DFT results

alpha-cristobalite SiO$_{2}$ (101) surface carrying 4.9 × 10¹⁴ single silanols/cm², band of the O-H stretch of weakly hydrogen-bonded OH bonded to Si (2 modes per cell) at the reacting site before the step Mo(CO)6 → Mo(CO)5* + CO, lateral cell size 1.6 nm² by DFT-PBEsol -> avg. bond length (stretching bonds) 0.985 Å
otherwise H-covered Si(110), band of the Si-H stretch of SiH3 bonded to Si (one mode per cell) at the reacting site after the step SiH3Cl(g) → SiH3* + Cl* (at two bonded surface atoms (bare Si and bare Si)), 1.3 nm² cell by DFT-PBEsol (remark: the product may have lower forms) -> avg. bond length (stretching bonds) 1.495 Å